Computed values

barium rhodium iridium nitride Ba2RhIrN2 in P4/mmm by r²SCAN -> density 7.69 g/cm³, cohesive energy 5.05 eV/atom, states at Fermi level 0.22 per eV per atom
Nd3Pt4Al4 intermetallic in Immm by GGA-PBE -> density 9.88 g/cm³, states at Fermi level 0.50 per eV per atom
AgGaI4 in I-4 by r2SCAN+rVV10 -> density 4.95 g/cm³, energy above competing phases -27 meV/atom, cohesive energy 2.48 eV/atom
rubidium gold selenide RbAuSe in Cmcm by r2SCAN+rVV10 -> density 6.40 g/cm³
barium iron chloride Ba2FeCl6 in Fm-3m by GGA-PBE -> density 3.88 g/cm³, energy above competing phases 99 meV/atom, cohesive energy 3.83 eV/atom
LaTi2PtAl5 in P4mm by r²SCAN -> density 5.67 g/cm³, energy above competing phases 36 meV/atom, cohesive energy 4.78 eV/atom, states at Fermi level 0.44 per eV per atom
caesium antimony iodide (Cs3Sb2I9) in P-3m1 by r2SCAN+rVV10 -> density 4.69 g/cm³, energy above competing phases -46 meV/atom, cohesive energy 2.53 eV/atom
lithium perchlorate (LiClO4) in P-43m by r²SCAN -> density 2.62 g/cm³, energy above competing phases 159 meV/atom, cohesive energy 2.92 eV/atom [expt.: LiClO4 (orthorhombic, Pnma): density 2.428 g/cm³]